Calculated properties

LiYS2 in C2/m was studied in r²SCAN, where its r2SCAN-calculated ε_inf equals 5.55.

Within r²SCANh, Cu6Cd5PtAl6S18 in Cm is found to have a computed E_gap with SO coupling of 0.85 eV, a crystal density of 4.27 g/cc and a decomposition energy ΔEd (compound minus competing phases) of 79 meV atom⁻¹.

Within r²SCAN, Ba15V32Sb2O83(SeO3)15 in Pm is found to have an E_f of -2.30 eV/atom.

Within r²SCAN, the CuAlSi2As4(100) surface in I-4 is found to have a specific surface energy of 0.92 J m-2.

Y2BeO4 in Pnma (ion: Cu, by: interstitial, directions: 1) was studied in a search for hops corrected in HSE06 (with a learned potential, which alone relaxed some or all structures), where its HSE06 migration barrier of interstitial Cu along the lowest-energy path equals 0.05 eV.

Within r²SCAN for the defects, against the other code's G0W0 band edges, Y3BiO6 in Ia-3 is found to have a p-type doping limit above the G0W0 VBM of 0.79 eV and an n-type Fermi-level limit below the G₀W₀ conduction band edge of 1.72 eV.

ThHfO4 in C2/c was studied in G0W0@r²SCAN, before the exciton, where its computed G0W0 band gap without excitonic effects equals 7.09 eV.

Mo2SiC in P6_3/mmc was studied in r²SCAN, where its crystal density equals 7.53 g/cc, its decomposition energy ΔEd (compound minus competing phases) equals 201 meV atom⁻¹, its cohesive energy per atom equals 5.98 eV/atom and its DOS at the Fermi level equals 0.55 per eV per atom.

SrRu8O20 in P-42_1m was studied in r²SCAN, where its elastic shear modulus equals 46 GPa and its Young's modulus (Y) equals 122 GPa.

NaTlCu12Al16Th2O48 in Cmmm was studied in r²SCAN, where its elastic shear modulus equals 138 GPa and its Young's modulus (Y) equals 344 GPa.

β-strontium cyanamide in R-3m was studied in HSE06, where its computed bandgap energy equals 4.43 eV.

Within r²SCAN, Ag20Bi3RhF32 in I-42m is found to have a volume per atom of 14.6 A^3/atom.

Within learned potential, on a structure that it relaxed and DFT didn't, the Pt3Ag(0001) surface in R-3m is found to have an oxygen adsorption energy predicted by a machine-learning interatomic potential on a structure optimised by the potential rather than by DFT of 2.64 eV, an E_ads of CO (MLIP energy and geometry, no DFT relaxation) of -0.14 eV and an E_ads(O) − E_ads(CO) (ML potential energies and geometry, not DFT-relaxed) of 2.78 eV.

Ba4Mn4VO3(PO4)(P2O7)3 in P1 was studied in r²SCAN+U, where its bulk modulus B0 equals 57 GPa.

Ti4VAl10Ge5 in I4/m was studied in r²SCAN, where its maximum local magnetic moment equals 1.31 Bohr magnetons, its magnetization equals 0.06 T, its magnitude of the spin polarisation of the Fermi-level density of states equals 21 % and its FM stabilisation energy against the most favourable competing order equals 28 meV per magnetic atom.

Pr9In2As8 in R-3m was studied in r²SCAN+rVV10, where its E_f equals -1.56 eV/atom.

NaTl4In5Se10 in I4/m was studied in r²SCAN+rVV10, where its volume per atom equals 27.3 A^3/atom.

Within r²SCAN, a neutral O vacancy defect in AgIn5Hf2(BO3)8 in R-3 is found to have a change in total cell magnetization due to one vacancy of 0.00 Bohr magnetons.

Within r²SCAN, Hf6Tl3C4 in P-6m2 is found to have a bulk modulus B0 of 141 GPa.

Within r²SCAN, Be2Ga2V6O20·H2O in P1 is found to have a bulk modulus B0 of 12 GPa.

Rh2Mo3O12 in C2/c was studied in r²SCAN+U, where its computed Eg^dir equals 1.79 eV.

LiSr3AlSb2Se2 in P2/m was studied in r²SCAN+rVV10, where its computed bandgap energy equals 0.86 eV.

Within r²SCAN+rVV10, In3Nb4O8 in P-6m2 is found to have an E_f of -2.15 eV/atom.

VCo2Cu in Fm-3m was studied in r²SCAN, where its volume per atom equals 11.4 A^3/atom.